At the r2SCAN+U level, CaNi$_{2}$TeO$_{6}$ (space group R3) shows a stiffness coefficient c$_{11}$ of 257 GPa, a stiffness coefficient c$_{12}$ of 125 GPa, a stiffness coefficient c$_{13}$ of 96.8 GPa, a stiffness coefficient c$_{33}$ of 236 GPa, a stiffness coefficient c$_{44}$ of 74.5 GPa and a stiffness coefficient c$_{14}$ of -2.3 GPa.